formula  symmetry  functional  formation energy [eV/atom]
Y3AlSb4  Pmn21  r2SCAN+rVV10  -1.1